First-principles data

We ran PET-MAD-S 1.6 (machine-learned potential) on W2AuAl5 (P4/mmm) (+1.5% biaxial strain parallel to (001), zero out-of-plane strain) and found that its E(ε) − E(0) is 9.089 meV/atom and its average in-plane stress (σxx + σyy)/2 (tensile > 0) is 6.002 GPa. We ran MACE-MPA-0 (machine-learned potential) on NiAu (R-3m) (ε_biax = -2% in the (0001) plane) and found that its E(ε) − E(0) is 10.03 meV/atom and its average in-plane stress (σxx + σyy)/2 (tensile > 0) is -5.804 GPa. We ran DFT (PBE) on a 2D slab of cobalt bromide and found that its electron affinity is 5.7 eV. When Ca3MnO4 (C2/m) is calculated with DFT (PBEsol), the cell volume per atom is 13 A^3/atom. We ran DFT (PBEsol) on Cu (Fm-3m) and found that its K0 is 164 GPa. Experimentally, it has a bulk modulus of 140 GPa (cold-drawn). We ran DFT (PBE) on Si (I-43m) (at 1 GPa) and found that its effective mass of electrons is 0.68 m0. When Si (phase not stated) at ambient pressure is measured, the electron mass is 0.19 m_e (light electrons (smaller of two masses)). When Cs2PbMgBr6 (Pmm2) is calculated with r2SCAN+rVV10, the hole effective mass (harmonic mean over directions) is 0.220 m0. We ran PET-OMat-S (machine-learned potential) on FeNiP (Pm) and found that its lowest zone-centre optic mode frequency (negative when imaginary) is 93.73 cm⁻¹. When Ti2Pd3AlCl2 (I-4m2) is calculated with DFT (r2SCAN), the theoretical Eg is 0.0 eV. When MgTe3 (P-421m) (ε_biax = -2% in the (001) plane) is calculated with PET-MAD-S 1.6 (machine-learned potential), the E(ε) − E(0) is 7.978 meV/atom and the average in-plane stress (σxx + σyy)/2 (tensile > 0) is -1.842 GPa. When ordered Ga0.5In0.5Sb (P3m1) is calculated with DFT (PBE), the elastic constant C44 is 18.56 GPa. We ran PBE+U on CuNiCrF6 (P321) and found that its formation energy from the elements is -2.3 eV/atom.